First-principles data

reaction Ru(C2H5)Cp(CO)2(g) + 19 O3(g) → Ru(s) + 7 CO2(g) + 2 CO(g) + 19 O2(g) + 5 H2O(g)
functional: rev-vdW-DF2
remark: this method missed its lab check, putting depositions too far uphill
ΔE<sub>el</sub> for the reaction: -62.83 eV
reaction free energy at 200 °C with each gas at 1 bar: -71.54 eV
reaction free energy at 300 °C with each gas at 1 bar: -73.41 eV
reaction free energy at 400 °C with each gas at 1 bar: -75.23 eV

the reaction MoO2Cl2(g) + 3/2 Si2H6(g) → Mo(s) + SiCl2(g) + 2 SiO(g) + 9/2 H2(g)
functional: rev-vdW-DF2
remark: this method missed its lab check, putting depositions too far uphill
ΔE<sub>el</sub> for the reaction: 2.76 eV
reaction free energy at 200 °C with each gas at 1 bar: -0.45 eV
reaction free energy at 300 °C with each gas at 1 bar: -1.06 eV
reaction free energy at 400 °C with each gas at 1 bar: -1.67 eV